Simulation summary

Q: What does r2SCAN with half a core hole give for an O atom (neighbours Ga at 1.90 Å (which has 4 O), Ga at 2.00 Å (5 O), In at 2.11 Å (5 O), Zn at 2.25 Å (5 O)) in amorphous InGaZnO$_4$ (undefected host, quenched structure no. 3, broadening width 1 eV, energies corrected to reproduce the experimental peak in ZnO) (remark: not checked against measurements; a learned potential made the glass)?
A: The O K-edge XAS peak cross-section (1st of 2 peaks) is 1.07 Mb and the O K-edge absorption cross section at the 2nd of 2 peaks is 1.16 Mb.